Computed values

According to SCAN, LuLiS$_2$ in #141 has a hole effective mass (harmonic mean over directions) of 0.559 m0.
According to HSE06, Al$_2$GaN$_2$P in #119 has a calculated band gap of 0.67 eV.